Computed values

r2SCAN gives the (100) surface of LaScP (I4/mmm) (8.3 Å film) a density of states within about 0.2 eV of the Fermi energy of 1.153 states/eV per atom.
r2SCAN gives neutral Cu(Sb) in orthorhombic CuAgSbS4 (Imma, #74) (calculated in a cell of 28 atoms) a density of states within about 0.4 eV of the Fermi energy of 0.462 states/eV per atom.